Task: estimate the r²SCAN+rVV10 result for one triplet O2 molecule in non-crystalline Y2Si2O7 (at one cell's lowest site, centred 2.59 Å from the nearest atom of the undisturbed glass, closest contact O to O 2.69 Å, at rest) (remark: a learned potential made the glass; the search can miss sites where the gas takes an electron or reacts).
Answer: net charge of the molecule from Bader analysis -0.08 e, spin population on the molecule normalised to that of the free molecule 0.97, bond length of the molecule 1.226 Å, largest single-atom displacement of the glass network 0.15 Å and E_strain (glass) 0.07 eV

Task: estimate the r²SCAN+rVV10 result for one Cl2 molecule in non-crystalline Si4O5N2 (at one cell's bottleneck, in a ring of 7 Si, 3 N and 4 O atoms, centred 2.13 Å from the nearest atom of the undisturbed glass, closest contact Cl to O 2.57 Å, at the transition state) (remark: a learned potential made the glass; for the intact gas, which may also react with the glass).
Answer: net charge of the molecule from Bader analysis -0.03 e, bond length of the molecule 1.952 Å, largest single-atom displacement of the glass network 0.81 Å and E_strain (glass) 2.09 eV

Q: What does r²SCAN+rVV10 give for one H2 molecule in non-crystalline GeSe (at one cell's lowest site, centred 2.36 Å from the nearest atom of the undisturbed glass, closest contact H to Se 2.84 Å, at rest) (remark: a learned potential made the glass; bonds of the glass change)?
A: The net charge of the molecule from Bader analysis is -0.03 e, the bond length of the molecule is 0.750 Å, the largest single-atom displacement of the glass network is 0.75 Å, the E_strain (glass) is 0.14 eV and the strain energy not recovered on removing the gas is 0.07 eV.